First-principles data

compound & symmetry & system & functional & remark & result & experiment \\
\hline
SrAgVTe3 & P21/m & (100) surface, 7.6 Å film & r2SCAN+rVV10 & - & density of states within about 0.2 eV of the Fermi energy 0.335 states/eV per atom; degree of spin polarisation around E$_F$ 93.28 %; largest atomic spin magnetic moment 2.225 μB & - \\
ZnNaAsO$_4$(100) surface & I$\bar{4}$ & 10.2 Å thick & r2SCAN meta-GGA & - & valence band maximum below the vacuum level 7.21 eV & - \\
YScAgZn & F-43m & (110) surface, 9.8 Å film & DFT-LDA & doubtful: it includes the strain energy of another functional's geometry & γ$_{surf}$ 1.27 J/m^2 & - \\
Zn$_4$Pt$_2$Sr & P4$_2$/mnm & - & DFT (PBEsol) & - & ΔE$_f$ -0.55 eV atom⁻¹ & - \\
MgHf3ZrN5 & Cm & - & MACE-MPA-0 (machine-learned potential) & - & ΔE$_f$ -1.69 eV atom⁻¹ & - \\
AlPdPt$_2$ & Fmmm & Al-site Ge (Ge$_\text{Al}$), 1-in-8 replacement & HSE06 hybrid DFT & - & density of states within about 0.4 eV of the Fermi energy 0.390 states/eV per atom & - \\
ordered Mg$_{0.2}$Zn$_{0.2}$Cd$_{0.6}$S$_{0.2}$Te$_{0.8}$ & Cc & - & vdW-DF2 & doubtful: it includes the strain energy of another functional's geometry & ΔE$_f$ -0.61 eV atom⁻¹ & - \\
ordered Cd$_{0.25}$Zn$_{0.75}$S$_{0.75}$Se$_{0.25}$ & Cm & - & r2SCAN meta-GGA & - & cell volume per atom 21.7 Å³/atom & - \\
InCuMgTe$_3$(010) surface & Cm & 6.6 Å thick & HSE06 hybrid DFT & - & computed electronic band gap 1.61 eV & - \\
Ga$_2$Co$_3$(110) surface & P4/mmm & 4.0 Å thick & HSE03 & - & computed electronic band gap 0.00 eV & - \\
ordered HfZrMo$_{0.75}$W$_{0.25}$Ir & P$\bar{4}$3m & - & r2SCAN+SOC & - & cell volume per atom 17.7 Å³/atom & - \\
Pd$_3$RhAs$_8$ & R$\bar{3}$ & Pd-site Pt (Pt$_\text{Pd}$), 1-in-6 replacement & r2SCAN meta-GGA & - & substitution energy E$_{sub}$ -0.67 eV & - \\
CuPt$_3$Y$_2$(10$\bar{1}$0) surface & P6$_3$/mmc & 4.7 Å thick & SevenNet-l3i5 (machine-learned potential) & - & γ$_{surf}$ 1.10 J/m^2 & - \\
ordered Hf$_{0.5}$Ti$_{1.5}$CAs(11$\bar{2}$0) surface & P3m1 & 4.8 Å thick & r2SCAN meta-GGA & - & mean nearest-neighbour distance 2.198 Å; slab thickness between the outermost nuclei 3.961 Å; shortest interatomic distance 2.038 Å & - \\
Al$_5$Cu$_2$ & R$\bar{3}$m & Al-site Sn (Sn$_\text{Al}$) (next to 12 Al), 1-in-35 replacement & DFT-LDA & doubtful: it includes the strain energy of another functional's geometry & substitution energy E$_{sub}$ 0.83 eV & - \\
LiGeBiTe$_3$ & P3m1 & - & DFT-LDA & doubtful: it includes the strain energy of another functional's geometry & ΔE$_f$ -0.36 eV atom⁻¹ & - \\
NiSi(101) surface & P4/mmm & 10.1 Å thick & DFT-LDA & - & work function φ 4.88 eV & NiSi (Pnma): work function 4.82 eV \\
Rb2In2As2O & C2/m & - & optB88-vdW & - & electron effective mass m* 0.13 mₑ & - \\
Ga5AlN6 & C222 & neutral N vacancy (next to 1 Al and 3 Ga), 24-atom cell & HSE06 hybrid DFT & - & computed width of the largest electronic gap close to E$_F$ 2.267 eV; computed E$_{LUMO}$ − E$_{HOMO}$ 0.000 eV & - \\
ordered LaIn$_{1.5}$Al$_{0.5}$ & Fmmm & La-site Zr (Zr$_\text{La}$) (14-fold site), 1-in-12 replacement & r2SCAN meta-GGA & - & substitution energy E$_{sub}$ 1.55 eV & - \\
ordered W$_{0.5}$Mo$_{0.5}$GeSi & Amm2 & neutral Mo vacancy (V$_\text{Mo}$), supercell of 36 atoms & AM05 & - & density of states within about 0.4 eV of the Fermi energy 0.170 states/eV per atom & - \\
CaIr2Zn4 & I4/mmm & (101) surface, 8.2 Å film & r2SCAN meta-GGA & - & γ$_{surf}$ 1.51 J/m^2 & - \\
Al$_5$Ni$_2$Ti & I4/mmm & - & DFT (PBEsol) & - & C$_{33}$ 223.3 GPa; C$_{44}$ 103.5 GPa; ν$_{VRH}$ 0.223; polycrystalline longitudinal sound velocity 7.422 km/s; polycrystalline transverse sound velocity 4.431 km/s; elastic Debye temperature θ$_D$ 611.3 K & - \\
AuCu2Sn3 & P-3m1 & neutral O interstitial, 36-atom cell, from the pure elements & DFT (PBEsol) & - & defect formation enthalpy ΔH$_f$ -0.60 eV & - \\